Calculations on an O atom (bonded to 4 Ga; 3.39 Å from the defect) at an O vacancy (charge 0; the missing O was bonded to 2 In and 1 Ga; nearest metals Ga at 1.6 Å, In at 1.7 Å, In at 2.7 Å, In at 2.9 Å and Ga at 3.4 Å) in amorphous In-Ga oxide (In:Ga = 1:2) with DFT-r2SCAN (remark: not checked against measurements; a learned potential made the glass; with the core hole its sign may differ) yield an initial-state contribution to the O 1s binding energy shift from the average over O atoms in the defect-free film of 0.41 eV and an initial-state O 1s core-level binding energy shift relative to the same atom in the defect-free structure of -0.34 eV.
With r²SCAN molecular dynamics, we obtain for the recoil ejection of Ga from the surface of GaAs(100)-(2×2), ending in As-S pairs (kick along the outward normal to the Ga atom, which has 3 Ga-As and 1 Ga-S bonds to the surface and lies 1.50 Å below the highest atom, 1.28 nm² cell at 0 K, one trajectory after a recoil of 9.38 eV) a local magnetic moment in the atomic spheres of the Ga at 10.19 fs of 0.00 Bohr magnetons, a local magnetic moment in the atomic spheres of the Ga at 21.97 fs of 0.00 Bohr magnetons, a local magnetic moment in the atomic spheres of the Ga at 35.38 fs of 0.14 Bohr magnetons, a local magnetic moment in the atomic spheres of the Ga at 47.48 fs of 0.18 Bohr magnetons, a local magnetic moment in the atomic spheres of the Ga at 62.59 fs of 0.05 Bohr magnetons and a local magnetic moment in the atomic spheres of the Ga at 78.1 fs of 0.02 Bohr magnetons.
Calculations on an ordered monolayer of the carboxylic acid C12H24O3 (R-COOH → RCOO* + H*, R = 11-hydroxyundecyl, H* on a surface anion) on bare rutile SnO2(110) (3.11 molecules per nm², 2 per cell) with r²SCAN+rVV10 on rev-vdW-DF2 geometries (remark: not checked against measurements; sensitive to the slab's thickness) yield a grafting energy per molecule from the vapour onto the ungrafted surface (favourable when negative) of -3.56 eV.
With HSE06 on r²SCAN geometries, we obtain for an interstitial W in organosilicate glass (SiCOH) with CH2 making up a quarter of the inter-silicon bridges (mean over cells' lowest sites) (remark: not checked against measurements; the glass is a bond-switching model) a (3+/2+) charge transition level above the VBM of 0.06 eV, a (2+/+) charge transition level above the VBM of 1.49 eV and a (+/0) charge transition level above the VBM of 2.58 eV.
With BEEF-vdW on rev-vdW-DF2 geometries, we obtain for an ordered monolayer of the phosphonic acid C6H7O3P (R-PO(OH)2 → RPO3H* + ½ H2, R = phenyl) on bare CoSi2(111), ending in a Si-Co-Si trilayer (3.28 molecules per nm², 2 per cell) (remark: not checked against measurements) a work function of the bare surface of 5.37 eV.
Calculations on a 4-atom In cluster on θ-TaN(0001), with a full layer of NH in the places of the next N (lowest form found, unreacted with the surface) with DFT-PBEsol (remark: the same calculation in r2SCAN+rVV10 missed its lab check; an idealized termination) yield a −E_form per atom of the adsorbed cluster, relative to isolated adatoms (positive = stable) of -0.21 eV, a single-atom removal energy, referenced to an isolated adatom on the surface of -0.35 eV, a per-atom atomisation energy of the adsorbed cluster into gas-phase atoms, leaving the clean slab of 1.80 eV and an energy to split into supported clusters of 2 and 2 atoms of -0.38 eV.
With binary-encounter-Bethe (BEB) theory on G0W0 levels//ωB97X-D3(BJ), we obtain for gaseous MoOS2 (name: oxodisulfidomolybdenum) (remark: not checked against measurements) a total ionisation cross section σ_ion for 70 eV electrons of 14.4 Å², a total ionisation cross section σ_ion for 100 eV electrons of 13.7 Å², a total ionisation cross section σ_ion for 200 eV electrons of 10.7 Å², a total ionisation cross section σ_ion for 500 eV electrons of 6.19 Å² and a total ionisation cross section σ_ion for 1000 eV electrons of 3.73 Å².
Calculations on RhCl3* → RhCl2* + Cl* on Al/Rh-terminated RhAl(110) with 5.9 Cl/nm² preadsorbed (1.01 nm² cell) with optB88-vdW//rev-vdW-DF2 (remark: the same calculation in rev-vdW-DF2 missed its lab check on clean surfaces' barriers; an adsorbed state may be short-lived; the saddle has no imaginary mode on a rigid slab) yield a reaction barrier measured from the adsorbed reactant of 0.06 eV.
With LAK with a full core hole on r²SCAN geometries, we obtain for an O atom (neighbours In at 2.17 Å (which has 5 O), In at 2.19 Å (5 O), In at 2.26 Å (4 O), In at 2.32 Å (5 O); 2.41 Å from the defect) at an O vacancy (charge 0; the missing O was bonded to 3 In; nearest metals In at 1.6 Å, In at 1.8 Å, In at 2.3 Å, Ga at 3.6 Å and In at 3.8 Å) in amorphous In-Ga-O with In:Ga = 3:1 (1 eV broadening, energy scale calibrated to ZnO's measured peak) (remark: such values missed their lab check; a learned potential made the glass) an oxygen K-edge XAS onset (0.25 Mb cross-section threshold) of 531.06 eV, a center of gravity of the O K-edge absorption from 528 to 548 eV of 537.84 eV, a location of the 1st of 5 maxima in the O K-edge absorption cross-section of 532.6 eV, an E_peak (O K-edge XAS, 2nd of 5 peaks) of 535.2 eV, a hν at O K-edge XAS peak 3 of 5 of 538.8 eV and an energy of the 4th of 5 peaks in the oxygen K-edge X-ray absorption spectrum of 543.7 eV.
Calculations on an O atom (bonded to 1 In and 3 Zn; 3.77 Å from the defect) at an O vacancy holding one H (charge -1; as H on metal; the missing O was bonded to 2 In and 2 Zn; nearest metals Zn at 1.9 Å, In at 1.9 Å, Zn at 2.4 Å, In at 2.6 Å and Zn at 3.0 Å) in amorphous In-Zn-O with In:Zn = 1:2 with DFT-r2SCAN (remark: such values missed their lab check; a learned potential made the glass; it may ionize in a larger cell; metals trap two of the electrons, and in HSE06 such forms are almost never as stable as charge +1) yield a ¹⁷O QCC (C_Q) of -2.43 MHz and an asymmetry η_Q of the quadrupole coupling tensor of 0.33.
Calculations on the reaction Ru(dmbd)(CO)3* → Ru(CH3C(CH2)C(CH2)CH2)(CO)3* + H* on Ru(10-15) precovered with 5.9 CO per nm² (1.69 nm² cell, dmbd: 2,3-dimethylbutadiene) with harmonic transition-state theory on RPBE//rev-vdW-DF2 (remark: any barrier to entering the layer is left out; may be too fast, as any rise to the separated fragments isn't counted) yield a decadic logarithm of the reactive sticking coefficient at 300 °C in the absence of blocking by the layer of -8.5.
With HISS, we obtain for missing O atom with Se added, near the boundary of amorphous Al2O3 on amorphous InGaZnO4 (0.2 Å into the amorphous InGaZnO4 from interface 1) (remark: one site in one model; a lower structure may be missing; the passivant doesn't stay bonded at the defect; includes a wider rearrangement of the stack; its depth differs with its charge; not checked against measurements) a passivation reaction energy (negative if exothermic) exchanging atoms with trigonal Se (Fermi level at mid-gap of amorphous InGaZnO4) of -1.12 eV and a reaction energy of defect + H2Se → passivated defect + H2 (negative if exothermic), Fermi level at mid-gap of amorphous InGaZnO4 of -1.09 eV.
Calculations on the gas-phase reaction TaH3F2 + H2 → TaH4F + HF with ωB97X-D3(BJ) yield a ΔS_rxn at 298 K and 1 bar of 37.2 J/(mol K) and a zero-point energy correction to the reaction enthalpy of 4.3 kJ/mol.
Calculations on a Ga atom (neighbours O at 1.79, 1.83 and 1.87 Å; H at 1.64 Å; nearest metal Ga at 3.04 Å; 1.64 Å from the defect) at an O vacancy holding one H (charge +1; as H on metal; the missing O was bonded to 1 In and 2 Ga; nearest metals Ga at 1.7 Å, Ga at 1.8 Å, In at 2.6 Å, Ga at 3.3 Å and In at 3.7 Å) in amorphous In-Ga-O with In:Ga = 1:5 with LAK ΔSCF on r²SCAN geometries (remark: not checked against measurements; a learned potential made the glass; without the cell's charged background, about 0.2 eV higher per unit of positive charge) yield a Ga 2p core-level shift (CLS) from the mean Ga binding energy in the pristine film of 0.05 eV.
With DFT-r2SCAN, we obtain for C occupying an interfacial Si site in the coherent C54 TiSi2(001)/O-terminated α-quartz SiO2(0001) heterostructure (substituting for Si 1.1 Å from the interface plane, one solute atom per 0.59 nm², matched at 1:1 surface cells, rotated by 0.1°, SiO2 strained by -2.9% and -3.4%, with a the shortest axis and c the longest) (remark: not checked against measurements; an idealized interface, with no sites tried inside the SiO2; the solute relaxes over 1 Å off that site) a segregation energy from its most stable form, off the lattice sites beside an empty Si site, in bulk TiSi2 (negative if bound) of -1.46 eV.
With harmonic transition-state theory on r²SCAN+rVV10//rev-vdW-DF2, we obtain for the decomposition of SiH2Br* to SiHBr* and H* on the Sc/Si-terminated (010) surface of ScSi indexed with c < a < b (remark: the same calculation in rev-vdW-DF2 missed its lab check on barriers; the saddle has no imaginary mode on a rigid slab; a lower minimum than the products' lies just after the saddle) a 300 °C reverse rate constant per site at unit coverages, log10(k/s⁻¹) of 12.6.